According to HSE06, a Cl_C center in cubic diamond (carbon) (charge -1, spin 1, about C2v symmetry, nucleus: C with 4 C at 1.53 to 1.56 Å, 2.56 Å from the atom with the most spin, mean of 4 alike) has an isotropic ¹³C hyperfine coupling a of 8.67 MHz, an axial ¹³C hyperfine coupling b (A∥ = a + 2b) of 0.69 MHz, a net spin on the atom (in its Voronoi cell) of 0.011 electrons, a net s spin on the atom (in its PAW sphere) of 0.002 electrons and a net p spin on the atom (in its PAW sphere) of 0.005 electrons.